compound & symmetry & system & method & remark & ionisation energy [eV] \\
\hline
CuTa$_{2}$O$_{6}$ & P$\bar{1}$ & (001) face, 5.9 Å film & r2SCAN+D3(BJ)-ATM & not the ground state & 5.48 \\
ZnB2C8N8 & - & C_N^{0} (site 2 of 2) in a sheet, 19-atom cell & DFT-HSE06 & doubtful & 10.80 \\
In6Ga2TeSe7 & - & neutral Te-on-Ga antisite (next to 1 In, 1 Se and 2 Te) in a sheet, 32-atom cell & DFT-HSE06 & - & 5.90 \\
Ag$_{2}$HgGeSe$_{2}$Te$_{2}$ & Fmm2 & (110) face, 9.2 Å film & DFT (LDA) & - & 5.42 \\
MgZn$_{3}$SSe$_{3}$ & P3m1 & (11$\bar{2}$0) face, 9.9 Å film & DFT-HSE06 & - & 6.55 \\
InGaSSe & P3m1 & freestanding sheet, 1 layer & HSE06+D3 & doubtful & 6.47 \\
ScBr$_{3}$ & - & Se dopant on a Br site (Se$_{Br}$) in a sheet, 16.7% Se & DFT-HSE06 & - & 7.40 \\
SrBe$_{2}$N$_{2}$ & I4/mcm & (100) face, 5.6 Å film & DFT-PBEsol & - & 4.32 \\
LaVO4 & I41/a & (001) surface, 14.8 Å film & DFT-HSE06 & - & 7.82 \\
Ga2PSb & P3m1 & (11-20) surface, 6.1 Å film & HSE12+SOC & - & 5.58 \\
HfTi2SiO8 & Cmm2 & (010) surface, 9.7 Å film & HISS+SOC & - & 8.63 \\
KLi$_{2}$Sb & Pmmn & (010) face, 14.0 Å film & TASK & - & 2.89 \\
SrW$_{2}$O$_{6}$ & C2/m & (010) face, 17.6 Å film & DFT-PBEsol & - & 5.97 \\
SrTl$_{2}$O$_{2}$ & R$\bar{3}$m & freestanding sheet, 1 layer & vdW-DF-cx & - & 4.97 \\
Ge$_{8}$S$_{3}$Se$_{3}$Te$_{2}$ & Cm & freestanding sheet, 2 layers & HISS & doubtful & 4.81 \\
Na$_{3}$H$_{2}$I & Immm & (100) face, 8.6 Å film & TASK & - & 5.09 \\
Mg2SeTe & P3m1 & (11-20) surface, 6.6 Å film & DFT-PBEsol & - & 5.83 \\
TlSe-type InGaTe$_{2}$ & I4/mcm & (100) face, 4.1 Å film & r2SCAN+rVV10 & - & 5.20 \\
Y$_{2}$CF$_{2}$ & P$\bar{3}$m1 & (11$\bar{2}$0) face, 9.1 Å film & HSE03+SOC & - & 3.14 \\
SrMg$_{3}$SnN$_{4}$ & Cm & (010) face, 6.9 Å film & r2SCAN+rVV10 & - & 4.12 \\
PuOF & P4/nmm & (100) surface, 3.9 Å film & DFT-PBEsol & - & 2.68 \\
Cs$_{4}$RuO$_{4}$ & C2/m & (010) face, 13.2 Å film & DFT-HSE06 & - & 3.72 \\
monoclinic AlNbO$_{4}$ & - & (110) face, 3.6 Å film & DFT-r2SCAN & - & 7.58 \\
CuAlSe2 & P42/m & (101) surface, 8.3 Å film & DFT-HSE06 & - & 6.58 \\